At the r²SCAN+rVV10 level, the (010) facet of Mg3Te2Se [Cc] (atoms: as cut, against: InP) shows an ionization potential (semilocal DFT) of 5.25 eV, an electron affinity χ from a semilocal functional of 2.31 eV, a conduction-band discontinuity ΔE_C with respect to InP (no hybrid-functional correction) of 2.01 eV, a semilocal valence band offset (hole barrier) from InP of -0.13 eV and a semilocal min(CBO, VBO) vs. InP of -0.13 eV.